First-principles data

We ran r2SCAN on the Ba8La15LuO32(21-31) surface in R-3m, rhombohedral and found that its surface energy is 0.93 J/m2.
We ran r2SCAN+rVV10 on KSbO2 in C2/c and found that its volume is 18.1 Å³/atom.
When Ba2RhGa in R3m, rhombohedral is calculated with r2SCAN+rVV10, the shear modulus is 4 GPa and the Young's modulus is 12 GPa.
We ran r2SCAN+rVV10 on the (0001) surface of CsNaSn in P-3m1 and found that its surface energy is 0.07 J/m2.
We ran r2SCAN+D4 on Er2CI2 in P-3m1 and found that its volume is 26.4 Å³/atom.
We ran r2SCAN on Sr6Nb2O11 in P1, triclinic and found that its volume is 15.4 Å³/atom.
We ran r2SCAN+rVV10 on the USnTe4(010) surface in Imm2, orthorhombic and found that its surface energy is 0.37 J/m2.
When the Pb2La2O7(110) surface in Fd-3m, cubic is calculated with r2SCAN, the ionization energy is 5.73 eV.